First-principles data

compound & symmetry & method & remark & ΔH$_{mix}$ relative to Rb$_3$LiAg$_2$Bi$_2$ (Pm) and Rb$_3$LiAg$_2$Sb$_2$ (Pm) [meV/atom] \\
\hline
Rb6Li2Ag4BiSb3 & Cm & HSE & doubtful: the cell and its end members may not have kept one structure & 0.282 \\